[derived from AMSET without the carriers' screening of phonons (r2SCAN's bands fitted to HSE06's, with spin-orbit coupling), and from the phonons' Boltzmann equation (r2SCAN)] MgHfN2 (space group I41/amd): peak figure of merit with electrons at 600 K for the lattice scaled from 300 K = 0.0345
[PBE0] Ti3SnO8 (space group Cmmm): calculated band gap = 4.18 eV
[DFT (r2SCAN)] LiRu2Si (space group Fm-3m), (210) surface: work function = 3.69 eV
[r2SCAN with the gap of HSE06, with independent particles] weberite-type La3TaO7 (space group Cmcm): highest principal long-wave refractive index = 2.05, energy of the single oscillator that stands for its dispersion = 9.4 eV
[r2SCAN+rVV10] La6FeTl2 (space group P-62m): volume = 31.1 Å³/atom
[r2SCAN, Reuss's bound at 300 K] HfNi3Ge2 (space group C2/m): Reuss bulk modulus at 300 K by r2SCAN = 168.6 GPa
[Meep, on r2SCAN] YNi4B (space group P6/mmm), gap: HSE06: mask's difference in best focus between two pitches = 9.2 nm, contrast of the mask's dense lines = 94.6 %
[DFT (r2SCAN)] Y2Ge3 (space group Immm): density = 6.03 g/cm³, energy above competing phases = 25 meV/atom, cohesive energy = 4.78 eV/atom, states at Fermi level = 0.32 per eV per atom
[r2SCAN+rVV10] ZrO2 (space group P4_2/nmc), gap: own, wavelength: 589, thickness: 500: calculated height of the onset of absorption above the band gap = 0.11 eV, calculated Kane energy of the transition across the least direct gap = 4.71 eV, refractive index at 589 nm = 2.33, birefringence at 589 nm = 0.123 [measured: ZrO2 (baddeleyite, P21/c): size of the birefringence 0.07 (greatest minus least index); ZrO2 (tetragonal, P42/nmc): refractive index 2.05 (film, visible region, approximate)]
[Boltzmann equation in r2SCAN] stannite Cu2ZnSiS4: share of the lattice thermal conductivity that is tunnelling between modes at 300 K by the Boltzmann equation in r2SCAN = 2.11 %, ratio of the best direction's lattice thermal conductivity to the worst's at 300 K by the Boltzmann equation in r2SCAN = 1.03, lattice thermal conductivity in its worst direction at 300 K by the Boltzmann equation in r2SCAN = 7.61 W/(m K), mean width of the phonons, as a share of their frequency, in r2SCAN at 300 K = 2.3 %, mean lattice thermal conductivity at 300 K by the Boltzmann equation in r2SCAN = 7.75 W/(m K)
[r2SCAN+D4] ordered GeSe0.5S0.5 (space group Pmc2_1): bulk modulus = 27 GPa
[DFT (r2SCAN)] Ga2SiS (space group I-42d): lattice thermal conductivity along a at 300 K by the Boltzmann equation in r2SCAN = 12.89 W/(m K), lattice thermal conductivity along b at 300 K by the Boltzmann equation in r2SCAN = 12.89 W/(m K), lattice thermal conductivity along c at 300 K by the Boltzmann equation in r2SCAN = 13.08 W/(m K), free path beyond which half of the heat is carried at 300 K by the Boltzmann equation in r2SCAN = 177.5 nm, mean lattice thermal conductivity with one isotope of each element at 300 K by the Boltzmann equation in r2SCAN = 13.14 W/(m K), share of the heat-carrying phonons' scattering that is by four-phonon collisions at 300 K by the Boltzmann equation in r2SCAN = 9.3 %
[HSE06+D3] Sb2Te2S (space group R-3m): formation energy = -0.18 eV/atom
[r2SCAN with the gap of G0W0 from r2SCAN, with independent particles] CsGeTaS5 (space group P-1), gap: G0W0, wavelength: 532, pitch: 239, height: 266: film's refractive index n at 532 nm = 2.95, film's extinction coefficient k at 532 nm = 0.11
[r2SCAN+rVV10] Cd2SnGeP4 (space group I-4): lattice thermal conductivity in its best direction at 300 K by the Boltzmann equation in r2SCAN = 13.91 W/(m K), rise in the lattice thermal conductivity in r2SCAN with dispersion forces at 300 K with one isotope of each element = 4.52 %
[DFT (r2SCAN)] ν-DyBO3: lattice thermal conductivity along a at 300 K by the Boltzmann equation in r2SCAN = 3.54 W/(m K), lattice thermal conductivity along b at 300 K by the Boltzmann equation in r2SCAN = 3.25 W/(m K), lattice thermal conductivity along c at 300 K by the Boltzmann equation in r2SCAN = 3.59 W/(m K), free path beyond which half of the heat is carried at 300 K by the Boltzmann equation in r2SCAN = 20.2 nm, mean lattice thermal conductivity with one isotope of each element at 300 K by the Boltzmann equation in r2SCAN = 3.23 W/(m K), share of the heat-carrying phonons' scattering that is by four-phonon collisions at 300 K by the Boltzmann equation in r2SCAN = 8.0 %
[hybrid DFT (HSE06)] CuRh(SO4)2 (space group C2/m): formation energy = -1.14 eV/atom
[hybrid DFT (HSE06)] Cu2CdSnTe2S2 (space group Fmm2): magnetic moment = 0.00 μB/atom
[HSEsol] kesterite-type Ag2ZnGeS4: formation energy = -0.50 eV/atom [measured: Ag2ZnGeS4 (phase not stated): formation enthalpy -448.9 kJ/mol, or -0.5816 eV/atom (298.15 K, from equilibrium with GeS, Ge and ZnS, extrapolated from about 500 K, EMF of galvanic cells)]
[hybrid DFT (HSE06)] Ge2SiP3 (space group C2/m): calculated least direct gap = 1.55 eV
[DFT (r2SCAN)] BaAl4O7 (space group C2/c), (001) surface: surface energy = 1.34 J/m2
[r2SCAN+rVV10] PdZnIn (space group Pnma): volume = 16.7 Å³/atom
[r2SCAN+rVV10] ordered In0.875Ga0.125Sb (space group F-43m), (331) surface: surface energy = 0.68 J/m2
[HSEsol] Cu2Ga2Te3Se (space group C2) (remark: without LO-TO splitting): highest zone-center phonon = 235 cm-1
[DFT (r2SCAN)] Ca3ZnO (space group Imma): magnetic moment = 0.00 μB/atom
[evGW0] Ag2CdO4 (space group I4_1/amd): calculated band gap = 2.21 eV
[HSE06, with r2SCAN's spin-orbit correction and a shift set by hand] BaGe4O9 (space group P321), wavelength: 193, thickness: 2000, diameter: 50, bias: 3, gap: HSE06, bands: semilocal, shift: 0.98 (remark: with an input set by hand): calculated band gap in the photodiode = 6.20 eV
[DFT (r2SCAN)] Ti6Al2C (space group Fm-3m) (remark: the magnetic order is undecided): magnetic moment = 0.27 μB/atom
[DFT (r2SCAN)] Mg2CdZn2S5 (space group I-4m2): lattice thermal conductivity along a at 300 K by the Boltzmann equation in r2SCAN = 10.64 W/(m K), lattice thermal conductivity along b at 300 K by the Boltzmann equation in r2SCAN = 10.64 W/(m K), lattice thermal conductivity along c at 300 K by the Boltzmann equation in r2SCAN = 6.31 W/(m K), free path beyond which half of the heat is carried at 300 K by the Boltzmann equation in r2SCAN = 91.1 nm, mean lattice thermal conductivity with one isotope of each element at 300 K by the Boltzmann equation in r2SCAN = 9.50 W/(m K), share of the heat-carrying phonons' scattering that is by four-phonon collisions at 300 K by the Boltzmann equation in r2SCAN = 13.3 %
[DFT (r2SCAN)] Ti2VC3 (space group Immm): shear modulus = 210 GPa, Young's modulus = 505 GPa
[TASK] GaAlSb2 (space group P-4m2): calculated excess of the least direct gap over the band gap in TASK = 0.20 eV
[DFT (r2SCAN)] ScZrOsIr (space group F-43m): formation energy = -0.84 eV/atom